First-principles data

At the DFT-PBE level, the (110) surface of TiWMoNi (F-43m) (6.6 Å film) shows a work function Φ of 4.57 eV. According to DFT (LDA), a slab cut parallel to the (010) plane of TiMo (roughly 9 Å in thickness, a {110} face of the cubic parent, outermost titanium substituted with tantalum) has a work function Φ of 5.05 eV.